{"compound": "non-crystalline In–Ga–Zn oxide with [In]:[Ga]:[Zn] = 1:3:2", "system": "Zn atom (neighbours O at 1.91, 1.93, 1.99 and 2.00 Å; nearest metal Zn at 2.74 Å; 4.83 Å from the defect) at an O vacancy (charge +1; the missing O was bonded to 2 Ga and 1 Zn; nearest metals Ga at 1.6 Å, Ga at 1.9 Å, Zn at 2.1 Å, Zn at 3.8 Å and Ga at 3.8 Å)", "method": "HSE06 on r2SCAN geometries", "remark": "a learned potential made the glass; this form is never the stable one in HSE06", "net s spin on the atom (in its PAW sphere) [electrons]": 0.003, "net p spin on the atom (in its PAW sphere) [electrons]": 0.002, "net d spin on the atom (in its PAW sphere) [electrons]": 0.001}
{"compound": "amorphous InGaZnO4", "system": "H atom (neighbours Zn at 1.66 Å (which has 4 O); nearest O at 1.96 and 2.36 Å) with the most spin in its sphere at interstitial H (charge 0; as H on metal; nearest metals Zn at 1.7 Å, Ga at 2.4 Å, In at 2.7 Å, Zn at 2.8 Å and Ga at 2.9 Å)", "method": "HSE06 on r2SCAN geometries", "remark": "a learned potential made the glass; the structure isn't a minimum in HSE06; this form is never the stable one in HSE06", "net s spin on the atom (in its PAW sphere) [electrons]": 0.232}
{"compound": "non-crystalline In–Ga–Zn oxide with [In]:[Ga]:[Zn] = 2:1:3", "system": "In atom (neighbours O at 2.04, 2.09, 2.10, 2.14 and 2.56 Å; nearest metal In at 3.30 Å; 5.32 Å from the defect) at an O vacancy (charge +1; the missing O was bonded to 2 In and 2 Zn; nearest metals In at 1.9 Å, Zn at 2.1 Å, In at 2.4 Å, Zn at 2.5 Å and Zn at 3.5 Å)", "method": "r²SCAN", "remark": "a learned potential made the glass; this form is never the stable one in HSE06", "net s spin on the atom (in its PAW sphere) [electrons]": 0.001, "net p spin on the atom (in its PAW sphere) [electrons]": 0.002, "net d spin on the atom (in its PAW sphere) [electrons]": 0.002}
{"compound": "non-crystalline In–Ga–Zn oxide with [In]:[Ga]:[Zn] = 3:1:1", "system": "Zn atom (neighbours O at 1.99, 2.01, 2.02 and 2.05 Å; nearest metal Zn at 3.13 Å; 2.4 Å from the defect) at interstitial H (charge 0; as H on metal; nearest metals In at 1.9 Å, Ga at 2.0 Å, Zn at 2.4 Å, In at 3.5 Å and Zn at 3.6 Å)", "method": "r²SCAN", "remark": "a learned potential made the glass; the structure isn't a minimum in HSE06; this form is never the stable one in HSE06", "net s spin on the atom (in its PAW sphere) [electrons]": -0.004, "net p spin on the atom (in its PAW sphere) [electrons]": -0.004, "net d spin on the atom (in its PAW sphere) [electrons]": 0.001}
{"compound": "amorphous In-Ga-O with In:Ga = 1:5", "system": "O atom (neighbours Ga at 1.91 Å (which has 4 O), Ga at 1.92 Å (4 O), In at 2.12 Å (5 O); 1.93 Å from the defect) at an O vacancy (charge +1; the missing O was bonded to 1 In and 2 Ga; nearest metals Ga at 1.6 Å, Ga at 1.7 Å, In at 2.6 Å, Ga at 3.3 Å and In at 3.7 Å)", "method": "HSE06 on r2SCAN geometries", "remark": "a learned potential made the glass; this form is never the stable one in HSE06", "net s spin on the atom (in its PAW sphere) [electrons]": 0.009, "net p spin on the atom (in its PAW sphere) [electrons]": 0.042}
{"compound": "non-crystalline In–Ga–Zn oxide with [In]:[Ga]:[Zn] = 1:3:6", "system": "H atom (neighbours Zn at 1.79 Å (which has 5 O); nearest O at 2.39 and 2.60 Å) with the most spin in its sphere at interstitial H (charge 0; as H on metal; nearest metals Zn at 1.8 Å, Ga at 2.8 Å, Zn at 2.9 Å, Zn at 3.0 Å and Zn at 3.2 Å)", "method": "HSE06 on r2SCAN geometries", "remark": "a learned potential made the glass; the structure isn't a minimum in HSE06; this form is never the stable one in HSE06", "net s spin on the atom (in its PAW sphere) [electrons]": 0.318}
{"compound": "amorphous Ga-Zn oxide (Ga:Zn = 1:1)", "system": "Zn atom (neighbours O at 1.87, 1.96, 2.01 and 2.07 Å; nearest metal Ga at 2.76 Å; 3.25 Å from the defect) at interstitial H (charge 0; as H on metal; nearest metals Zn at 1.8 Å, Zn at 1.9 Å, Zn at 3.0 Å, Ga at 3.2 Å and Zn at 3.3 Å)", "method": "HSE06 on r2SCAN geometries", "remark": "a learned potential made the glass; the structure isn't a minimum in HSE06; this form is never the stable one in HSE06", "net s spin on the atom (in its PAW sphere) [electrons]": -0.001, "net p spin on the atom (in its PAW sphere) [electrons]": -0.001, "net d spin on the atom (in its PAW sphere) [electrons]": 0.003}
{"compound": "amorphous In-Zn oxide (In:Zn = 1:3)", "system": "Zn atom (neighbours O at 1.95, 1.98, 2.01 and 2.34 Å; nearest metal Zn at 2.79 Å; 2.11 Å from the defect) at an O vacancy (charge +1; the missing O was bonded to 1 In and 3 Zn; nearest metals In at 1.9 Å, Zn at 2.0 Å, Zn at 2.1 Å, Zn at 2.3 Å and Zn at 3.4 Å)", "method": "r²SCAN", "remark": "a learned potential made the glass; it may ionize in a larger cell; this form is never the stable one in HSE06", "net s spin on the atom (in its PAW sphere) [electrons]": 0.009, "net p spin on the atom (in its PAW sphere) [electrons]": 0.008, "net d spin on the atom (in its PAW sphere) [electrons]": 0.004}
{"compound": "non-crystalline In–Ga–Zn oxide with [In]:[Ga]:[Zn] = 5:1:6", "system": "H atom (neighbours Zn at 1.71 Å (which has 4 O); nearest O at 2.17 and 2.43 Å) with the most spin in its sphere at an O vacancy holding two H (charge +1; as two H on metals; the missing O was bonded to 2 In and 1 Ga; nearest metals Ga at 1.7 Å, In at 2.1 Å, Zn at 3.1 Å, In at 3.3 Å and Zn at 3.3 Å)", "method": "LAK on r2SCAN geometries", "remark": "a learned potential made the glass; the structure isn't a minimum in HSE06; this form is never the stable one in HSE06", "net s spin on the atom (in its PAW sphere) [electrons]": 0.229}
{"compound": "non-crystalline In–Ga–Zn oxide with [In]:[Ga]:[Zn] = 1:1:2", "system": "O atom (neighbours Zn at 1.96 Å (which has 4 O), Zn at 1.97 Å (4 O), Zn at 2.00 Å (5 O), Zn at 2.03 Å (5 O); 2.54 Å from the defect) at interstitial H (charge 0; as H on metal; nearest metals Zn at 1.8 Å, Zn at 2.4 Å, Zn at 2.4 Å, Zn at 2.7 Å and Zn at 3.1 Å)", "method": "HSE06 on r2SCAN geometries", "remark": "a learned potential made the glass; this form is never the stable one in HSE06", "net s spin on the atom (in its PAW sphere) [electrons]": 0.004, "net p spin on the atom (in its PAW sphere) [electrons]": 0.069}
{"compound": "amorphous Ga-Zn-O with Ga:Zn = 5:1", "system": "Ga atom (neighbours O at 1.80, 1.83, 1.88 and 1.89 Å; nearest metal Ga at 3.07 Å; 4.41 Å from the defect) at an O vacancy holding one H (charge 0; as H on metal; the missing O was bonded to 3 Ga; nearest metals Ga at 1.6 Å, Ga at 1.7 Å, Ga at 1.9 Å, Zn at 3.2 Å and Ga at 3.3 Å)", "method": "LAK on r2SCAN geometries", "remark": "a learned potential made the glass; this form is never the stable one in HSE06", "net s spin on the atom (in its PAW sphere) [electrons]": 0.010, "net p spin on the atom (in its PAW sphere) [electrons]": 0.011, "net d spin on the atom (in its PAW sphere) [electrons]": 0.002}
{"compound": "non-crystalline In–Ga–Zn oxide with [In]:[Ga]:[Zn] = 2:1:2", "system": "O atom (neighbours Zn at 1.88 Å (which has 4 O), Zn at 2.01 Å (4 O), In at 2.16 Å (4 O), In at 2.21 Å (5 O); 3.21 Å from the defect) at an O vacancy (charge +1; the missing O was bonded to 1 In, 1 Ga and 1 Zn; nearest metals In at 2.1 Å, Zn at 2.2 Å, Ga at 2.5 Å, Zn at 3.4 Å and Zn at 3.5 Å)", "method": "HSE06 on r2SCAN geometries", "remark": "a learned potential made the glass; it may ionize in a larger cell; this form is never the stable one in HSE06", "net s spin on the atom (in its PAW sphere) [electrons]": 0.009, "net p spin on the atom (in its PAW sphere) [electrons]": 0.046}
{"compound": "non-crystalline In–Ga–Zn oxide with [In]:[Ga]:[Zn] = 1:2:1", "system": "In atom (neighbours O at 2.05, 2.14, 2.16, 2.16 and 2.26 Å; nearest metal Ga at 2.97 Å; 2.91 Å from the defect) at interstitial H (charge 0; as H on metal; nearest metals Ga at 1.7 Å, Ga at 2.7 Å, In at 2.9 Å, Ga at 3.0 Å and Ga at 3.1 Å)", "method": "r²SCAN", "remark": "a learned potential made the glass; this form is never the stable one in HSE06", "net s spin on the atom (in its PAW sphere) [electrons]": -0.001, "net p spin on the atom (in its PAW sphere) [electrons]": -0.001, "net d spin on the atom (in its PAW sphere) [electrons]": 0.000}
{"compound": "non-crystalline In–Ga–Zn oxide with [In]:[Ga]:[Zn] = 4:1:1", "system": "O atom (neighbours In at 2.07 Å (which has 6 O), In at 2.16 Å (4 O), In at 2.28 Å (6 O), In at 2.51 Å (6 O); 3.25 Å from the defect) at an O vacancy (charge +1; the missing O was bonded to 2 In and 1 Ga; nearest metals In at 1.9 Å, In at 2.0 Å, Ga at 2.8 Å, In at 3.2 Å and In at 4.0 Å)", "method": "r²SCAN", "remark": "a learned potential made the glass; it may ionize in a larger cell; this form is never the stable one in HSE06", "net s spin on the atom (in its PAW sphere) [electrons]": 0.004, "net p spin on the atom (in its PAW sphere) [electrons]": 0.038}
{"compound": "non-crystalline In–Ga–Zn oxide with [In]:[Ga]:[Zn] = 1:4:1", "system": "Zn atom (neighbours O at 1.91, 1.95, 1.95 and 1.99 Å; nearest metal Zn at 2.86 Å; 6.14 Å from the defect) at an O vacancy holding one H (charge 0; as H on metal; the missing O was bonded to 2 Ga; nearest metals Ga at 1.8 Å, Ga at 2.5 Å, Zn at 2.7 Å, Ga at 2.8 Å and Zn at 3.0 Å)", "method": "HSE06 on r2SCAN geometries", "remark": "a learned potential made the glass; this form is never the stable one in HSE06", "net s spin on the atom (in its PAW sphere) [electrons]": 0.002, "net p spin on the atom (in its PAW sphere) [electrons]": 0.002, "net d spin on the atom (in its PAW sphere) [electrons]": 0.001}
{"compound": "In2O3 (amorphous)", "system": "O atom (neighbours In at 2.14 Å (which has 5 O), In at 2.14 Å (5 O), In at 2.22 Å (5 O); 2.38 Å from the defect) at an O vacancy (charge +1; the missing O was bonded to 4 In; nearest metals In at 1.9 Å, In at 2.2 Å, In at 2.2 Å, In at 2.7 Å and In at 4.0 Å)", "method": "r²SCAN", "remark": "a learned potential made the glass; it may ionize in a larger cell; this form is never the stable one in HSE06", "net s spin on the atom (in its PAW sphere) [electrons]": 0.003, "net p spin on the atom (in its PAW sphere) [electrons]": 0.040}
{"compound": "amorphous In-Ga oxide (In:Ga = 2:1)", "system": "O atom (neighbours Ga at 1.86 Å (which has 5 O), Ga at 1.89 Å (6 O), In at 2.12 Å (5 O); 3.18 Å from the defect) at an O vacancy (charge +1; the missing O was bonded to 1 In and 2 Ga; nearest metals Ga at 2.0 Å, In at 2.1 Å, Ga at 2.6 Å, Ga at 2.9 Å and In at 3.6 Å)", "method": "r²SCAN", "remark": "a learned potential made the glass; the structure isn't a minimum in HSE06; it may ionize in a larger cell; this form is never the stable one in HSE06", "net s spin on the atom (in its PAW sphere) [electrons]": 0.007, "net p spin on the atom (in its PAW sphere) [electrons]": 0.041}
{"compound": "amorphous In-Ga oxide (In:Ga = 1:2)", "system": "In atom (neighbours O at 2.09, 2.12, 2.19, 2.20, 2.33 and 2.38 Å; nearest metal Ga at 3.26 Å; 6.25 Å from the defect) at an O vacancy holding one H (charge 0; as H on metal; the missing O was bonded to 1 In and 2 Ga; nearest metals Ga at 1.6 Å, Ga at 1.7 Å, In at 2.9 Å, Ga at 3.1 Å and Ga at 3.2 Å)", "method": "r²SCAN", "remark": "a learned potential made the glass; this form is never the stable one in HSE06", "net s spin on the atom (in its PAW sphere) [electrons]": 0.002, "net p spin on the atom (in its PAW sphere) [electrons]": 0.002, "net d spin on the atom (in its PAW sphere) [electrons]": 0.001}
{"compound": "non-crystalline In–Ga–Zn oxide with [In]:[Ga]:[Zn] = 1:1:4", "system": "In atom (neighbours O at 2.07, 2.08, 2.10, 2.15 and 2.19 Å; nearest metal Ga at 2.86 Å; 2.41 Å from the defect) at an O vacancy (charge +1; the missing O was bonded to 1 In and 3 Zn; nearest metals Zn at 1.7 Å, Zn at 1.7 Å, Zn at 1.9 Å, In at 2.4 Å and Ga at 3.6 Å)", "method": "r²SCAN", "remark": "a learned potential made the glass; this form is never the stable one in HSE06", "net s spin on the atom (in its PAW sphere) [electrons]": -0.002, "net p spin on the atom (in its PAW sphere) [electrons]": -0.002, "net d spin on the atom (in its PAW sphere) [electrons]": 0.002}
{"compound": "Ga2O3 (amorphous)", "system": "Ga atom (neighbours O at 1.84, 1.90, 1.93 and 2.03 Å; nearest metal Ga at 3.11 Å; 1.94 Å from the defect) at an O vacancy holding one H (charge 0; as H on metal; the missing O was bonded to 3 Ga; nearest metals Ga at 1.8 Å, Ga at 1.8 Å, Ga at 1.9 Å, Ga at 3.1 Å and Ga at 3.7 Å)", "method": "r²SCAN", "remark": "a learned potential made the glass; this form is never the stable one in HSE06", "net s spin on the atom (in its PAW sphere) [electrons]": 0.003, "net p spin on the atom (in its PAW sphere) [electrons]": 0.003, "net d spin on the atom (in its PAW sphere) [electrons]": 0.001}
{"compound": "amorphous Ga-Zn oxide (Ga:Zn = 1:2)", "system": "Zn atom (neighbours O at 1.91, 1.91 and 2.10 Å; nearest metal Zn at 2.77 Å; 2.08 Å from the defect) with the most spin in its sphere at an O vacancy (charge +1; the missing O was bonded to 4 Zn; nearest metals Zn at 1.8 Å, Zn at 2.0 Å, Zn at 2.1 Å, Ga at 2.9 Å and Zn at 3.0 Å)", "method": "r²SCAN", "remark": "a learned potential made the glass; this form is never the stable one in HSE06", "net s spin on the atom (in its PAW sphere) [electrons]": 0.041, "net p spin on the atom (in its PAW sphere) [electrons]": 0.047, "net d spin on the atom (in its PAW sphere) [electrons]": 0.006}
{"compound": "amorphous Ga-Zn-O with Ga:Zn = 1:5", "system": "Zn atom (neighbours O at 1.92, 2.01, 2.04 and 2.05 Å; nearest metal Ga at 2.81 Å; 2.71 Å from the defect) at an O vacancy holding one H (charge 0; as H on metal; the missing O was bonded to 1 Ga and 2 Zn; nearest metals Zn at 1.8 Å, Zn at 2.1 Å, Zn at 2.7 Å, Zn at 2.8 Å and Ga at 2.8 Å)", "method": "LAK on r2SCAN geometries", "remark": "a learned potential made the glass; the structure isn't a minimum in HSE06; this form is never the stable one in HSE06", "net s spin on the atom (in its PAW sphere) [electrons]": 0.002, "net p spin on the atom (in its PAW sphere) [electrons]": 0.001, "net d spin on the atom (in its PAW sphere) [electrons]": 0.003}
{"compound": "non-crystalline In–Ga–Zn oxide with [In]:[Ga]:[Zn] = 3:1:2", "system": "In atom (neighbours O at 2.05, 2.08, 2.08, 2.25 and 2.41 Å; nearest metal Zn at 2.85 Å; 5.02 Å from the defect) at an O vacancy holding one H (charge 0; as H on metal; the missing O was bonded to 2 In, 1 Ga and 1 Zn; nearest metals Zn at 1.9 Å, Ga at 2.0 Å, In at 2.1 Å, In at 2.2 Å and Ga at 3.7 Å)", "method": "LAK on r2SCAN geometries", "remark": "a learned potential made the glass; it may ionize in a larger cell; this form is never the stable one in HSE06", "net s spin on the atom (in its PAW sphere) [electrons]": 0.003, "net p spin on the atom (in its PAW sphere) [electrons]": 0.000, "net d spin on the atom (in its PAW sphere) [electrons]": 0.000}